At the LDA on r2SCAN+rVV10 geometries level, a vacuum-separated HfO2 (011) slab containing 5 cation planes and constructed from the antipolar orthorhombic structure (space group Pbca) (Miller indices referred to a 10.0 × 5.2 × 5.0 Å cell, clean surface) (remark: not checked against measurements) shows an energy of the crystal that it was cut from relative to the bulk monoclinic (P21/c) phase of 28.9 meV per cation. According to HSE06+rVV10 on r2SCAN+rVV10 geometries, single Ag atom on freestanding 1H-WSe2 monolayer with two adjacent Se vacancies in the top Se layer (remark: not checked against measurements) has a barrier to pass through the sheet from where it lands (from above) of 4.60 eV and a barrier to pass through the sheet from where it lands (from below) of 2.85 eV.